First-principles data

At the PBEsol+SOC level, strontium lanthanum gold phosphide (SrLaAu<sub>2</sub>P<sub>2</sub>) (space group P-3m1, No. 164) (remark: doubtful: it includes the strain energy of another functional's geometry) shows a formation energy of -1.01 eV/atom.

According to MACE-MPA-0 (machine-learned potential), Co2NiSi3P6 (space group C2) has a formation energy of -0.25 eV/atom.

At the PBEsol level, barium nickel nitride (Ba<sub>2</sub>NiN<sub>2</sub>) (space group Fmmm, No. 69) (remark: doubtful: it relaxed to a cell whose proportions differ from the given one's by over 8%) shows a formation energy of -0.50 eV/atom.

According to HSE06, AgIn<sub>2</sub>AsS<sub>2</sub> (space group I-4m2, No. 119) (remark: doubtful: it includes the strain energy of another functional's geometry) has a formation energy of -0.46 eV/atom.

According to PET-MAD-S 1.6 (machine-learned potential), zirconium titanium vanadium arsenide (Zr<sub>4</sub>Ti<sub>3</sub>VAs<sub>4</sub>) (space group C2/m, No. 12) has a formation energy of -1.09 eV/atom.

According to HSE06, intermetallic Cu<sub>2</sub>IrAg (space group Pmmm, No. 47) (remark: doubtful: it includes the strain energy of another functional's geometry) has a formation energy of 0.24 eV/atom.

According to LDA, intermetallic IrCu<sub>3</sub> (space group Pmmm, No. 47) has a formation energy of 0.15 eV/atom.

At the SevenNet-l3i5 (machine-learned potential) level, intermetallic Lu<sub>2</sub>Pt<sub>2</sub>Al (space group Immm, No. 71) shows a formation energy of -1.19 eV/atom.